PdAg4Sn, (100) film, about 9 Å thick (on the ordered crystal's own axes), with Au for the outermost Ag
functional: HSE06
workfunction: 4.86 eV

(1 1 0)-oriented MgLa3Pt2AuIn2 surface [Amm2, No. 38], 8.0 Å thick film
functional: HSE06
workfunction: 3.09 eV